Calculated properties

compound	space group	system	theory	static permittivity, as AMSET was given it	polar phonon's effective energy [meV]
Cs2Pd3SnSe6	R-3m	temperature: 300, bands: hse06, carriers: holes, doping: 19	phonons at Γ and the response to a field (r2SCAN+rVV10)	11.2	13
GeSiBr	No. 194	temperature: 300, bands: hse06, carriers: electrons, doping: 19	phonons at Γ and the response to a field (r2SCAN+rVV10)	7.8	16
Mg2GeTe4	No. 62	temperature: 900, bands: hse06, carriers: holes, doping: 19	phonons at Γ and the response to a field (r2SCAN)	13.0	27
TlCu2TaTe4	No. 5	temperature: 600, bands: hse06, carriers: holes, doping: 19	phonons at Γ and the response to a field (r2SCAN+rVV10)	14.3	6
NbP2S8	P-4n2	-	phonons at Γ and the response to a field (r2SCAN)	6.3	42
Ag2In2Te3Se	No. 5	-	phonons at Γ and the response to a field (r2SCAN+rVV10)	12.1	20
Cs2Pd3PtSe6	No. 166	temperature: 300, carriers: electrons, doping: 19	phonons at Γ and the response to a field (r2SCAN+rVV10)	10.7	10
InAlSb2	R3m	temperature: 600, bands: hse06, carriers: holes, doping: 19	phonons at Γ and the response to a field (r2SCAN+rVV10)	13.7	25
stannite-type Cu2ZnSiTe4	-	temperature: 900, bands: hse06, carriers: electrons, doping: 19	phonons at Γ and the response to a field (r2SCAN)	12.9	24
Cu3WSbTe3	No. 160	temperature: 900, bands: hse06, carriers: electrons, doping: 19	phonons at Γ and the response to a field (r2SCAN)	11.3	13
La3Cu3BiSb3	No. 161	temperature: 900, bands: hse06, carriers: holes, doping: 19	phonons at Γ and the response to a field (r2SCAN)	28.5	16
Sn5TeS4	No. 36	-	phonons at Γ and the response to a field (r2SCAN)	26.8	25
AgHg2AlTe4	Pc	temperature: 300, bands: hse06, carriers: electrons, doping: 19	phonons at Γ and the response to a field (r2SCAN+rVV10)	15.2	11
Zn4BiSb7	No. 4	temperature: 600, bands: hse06, carriers: electrons, doping: 19	phonons at Γ and the response to a field (r2SCAN+rVV10)	14.3	18
HgCd2Te3	No. 36	temperature: 600, bands: hse06, carriers: holes, doping: 19	phonons at Γ and the response to a field (r2SCAN+rVV10)	12.9	15
La6MoO12	No. 148	-	phonons at Γ and the response to a field (r2SCAN)	31.5	64
Y2Bi2O7	No. 4	-	phonons at Γ and the response to a field (r2SCAN)	23.1	52
Ba3MgTe2S3	P-62m	temperature: 600, bands: hse06, carriers: electrons, doping: 19	phonons at Γ and the response to a field (r2SCAN+rVV10)	13.8	23
Sr2HgSn	Fm-3m	temperature: 600, bands: hse06, carriers: holes, doping: 19	phonons at Γ and the response to a field (r2SCAN)	72.1	11
CuAu3Ga3AlTe8	No. 81	-	phonons at Γ and the response to a field (r2SCAN+rVV10)	16.3	14
Sc3InTe6	No. 146	temperature: 900, bands: hse06, carriers: holes, doping: 19	phonons at Γ and the response to a field (r2SCAN)	28.2	22
ZnAs2	No. 92	temperature: 600, bands: hse06, carriers: electrons, doping: 19	phonons at Γ and the response to a field (r2SCAN+rVV10)	11.6	25
OsInGa2	No. 113	temperature: 300, bands: hse06, carriers: holes, doping: 19	phonons at Γ and the response to a field (r2SCAN+rVV10)	27.4	24
LaAgSe2	No. 113	-	phonons at Γ and the response to a field (r2SCAN+rVV10)	15.7	24